First-principles data

Bi4Sb2S3 [P-3m1], +0.75% isotropic strain within the (0001) plane; r2SCAN+D3(BJ); lowest optical phonon at the zone centre (negative if imaginary) -59.75 cm⁻¹
CaCd2ZnO4 [Imma]; evGW0@r2SCAN; calculated smallest direct gap 1.864 eV
Ti2CO [R3m]; r²SCAN; volume 10 Å³/atom
KRbAg2O4 [Amm2], at 2.5 GPa; PBEsol (remark: without LO-TO splitting); highest zone-center phonon 601 cm-1
MgB2O4 [C2/c]; r²SCAN; volume 8 Å³/atom
AlGa2PAs2 [I-4m2], uniaxially strained by +2% along [100]; r²SCAN; energy relative to the unstrained cell 3.445 meV/atom; uniaxial stress, positive in tension 2.472 GPa
LaGe5 [Immm], +2.25% biaxial strain in the (100) plane; PBEsol; lowest optical phonon at the zone centre (negative if imaginary) 75.67 cm⁻¹
XeF2 [I4/mmm], pressure: 6 GPa; HSE06+D3 (remark: without LO-TO splitting); highest zone-center phonon 535 cm-1